| compound | space group | case | theory | remark | result |
|---|---|---|---|---|---|
| ZrNiAl | P-62m, #189 | at the r2SCAN equilibrium geometry | GGA-PBEsol | - | G/A (ballistic) across (0001) 0.569 ×10¹⁵ S/m²; G/A (ballistic) across (10-10) 0.129 ×10¹⁵ S/m²; G/A (ballistic) across (11-20) 0.130 ×10¹⁵ S/m²; G/A (ballistic) across (10-11) 0.495 ×10¹⁵ S/m² |
| excess chlorine atom in a-WN | - | in one cell, at the most stable site, with nearby atoms W 2.44, W 2.47, W 2.48, N 2.63, N 2.70, N 2.79, W 3.00 Å away | r²SCAN | a most stable site has a host atom moved to another place, and a lower one may have been missed; a learned potential made the glass | Cl Bader charge -0.58 e; approximate V̄_Cl per atom 9.3 Å3; largest shift in a host atom's position (one nitrogen atom) 1.75 Å |
| clean GaN (10-10) facet | - | reaction SiH4(g) → SiH3* + H* (dissociative adsorption; SiH3 goes to the N atom and H to the Ga atom) at two bonded surface atoms (bare Ga and bare N), 1.32 nm² simulation cell | RPBE//r²SCAN+rVV10 | r2SCAN+rVV10 missed its lab check on barriers | barrier height referenced to the adsorbed state 0.26 eV; E_TS relative to separated reactants 0.31 eV; barrier for the reverse reaction 1.92 eV; overall energy barrier (largest rise from any state to a later one) 0.31 eV |
| amorphous InGaZnO4 | - | O atom (bonded to 2 In and 1 Zn; 2.97 Å from the defect) at an O vacancy holding two H (charge 0; as two H on metals; the missing O was bonded to 3 In and 1 Zn; nearest metals In at 2.1 Å, In at 2.3 Å, Zn at 2.3 Å, In at 2.4 Å and Zn at 2.9 Å) | HSE06 on r²SCAN geometries | such values missed their lab check; a learned potential made the glass; includes a lasting rearrangement of the glass; the sign means little, as η is near 1 | ¹⁷O quadrupole coupling constant (C_Q) 4.13 MHz |
| anatase TiO2 | I4_1/amd, #141 | Al_{Ti}-H_{i} associate, charge 0, C1 symmetry, atom: the defect's Al, with 6 O and 1 H as neighbours | r²SCAN | - | ω_E (stiffest axis, all other atoms clamped) 439 1/cm; second-highest vibrational wavenumber from the single-atom partial Hessian (all other atoms frozen) 421 1/cm; Einstein wavenumber along the softest principal axis (all other atoms fixed) 399 1/cm |
| H-transfer step from adsorbed CH3CHOH to the Cu(111) surface, CH3CHOH* → CH2CHOH* + H* | - | - | harmonic transition-state theory on r²SCAN+rVV10//rev-vdW-DF2 | the same calculation in rev-vdW-DF2 missed its lab check on barriers | 200 °C forward rate constant, log10(k/s⁻¹) 5.6; 300 °C forward rate constant, log10(k/s⁻¹) 7.2; 400 °C forward rate constant, log10(k/s⁻¹) 8.2; log10(k_rev/s⁻¹) at 300 °C, per site at unit coverages 4.7 |
| gas-phase dissociation Ru(CO)4(PMe3)⁻ → Ru(CO)4⁻ + PMe3 | - | - | ωB97M-V//ωB97X-D3(BJ) | not checked against measurements; the ion is at best metastable; a dipole-bound anion wouldn't show in this basis | E_diss at 0 K 0.11 eV |
| O-transfer step from adsorbed CH2CHCHCH2O to the Ru(10-15) surface, CH2CHCHCH2O* → CH2CHCHCH2* + O* | - | - | rev-vdW-DF2 | - | C–O distance in the transition state, breaking bond 2.04 Å; imaginary frequency of the transition state (magnitude, rigid slab) 364 1/cm; net Bader charge of the adsorbate at the transition state -0.75 e; ZPE correction to E_a,fwd -0.06 eV |